With HSE06, we obtain for TiV4MoO9 (titanium vanadium molybdenum oxide) (P321) a formation enthalpy of -2.65 eV per atom.
With r2SCAN, we obtain for Zn2NiO4 (zinc nickel oxide) (Cmmm) a shear modulus of 47 GPa and a Young's modulus of 128 GPa.
With r2SCAN, we obtain for Mg2Hf3Zr2O12 (magnesium hafnium zirconium oxide) (P-1) a shear modulus of 80 GPa and a Young's modulus of 209 GPa.
Calculations on the (01-1) surface of AgHgI2 (P-1) with r2SCAN+rVV10 yield an E_surf of 0.25 J/m^2.
With r2SCAN0, we obtain for Sr16AuZr7O32 (strontium gold zirconium oxide) (P-1) a D_calc of 5.38 g/cc and a decomposition energy ΔEd (compound minus competing phases) of 45 meV/atom.
Calculations on the intermetallic NiZn2 (0 0 1) surface (Cmm2) with RPBE (remark: relaxed again to a volume 8% larger than its try's) yield a RPBE ΔE_ads(*O) of 0.43 eV, a CO adsorption energy (RPBE) of -1.34 eV and a relative adsorption energy Ead(O) − Ead(CO) at the RPBE level of 1.77 eV.
With r2SCAN, we obtain for Ba2AlNbO6 (Pmc21) a D_calc of 5.20 g/cc, a decomposition energy ΔEd (compound minus competing phases) of 168 meV/atom and a crystal binding energy relative to isolated atoms of 6.18 eV per atom.
Calculations on Ca3Cd2O5 (calcium cadmium oxide) (R-3m) with r2SCAN+rVV10 yield a net spin moment of 0.00 μ_B/atom.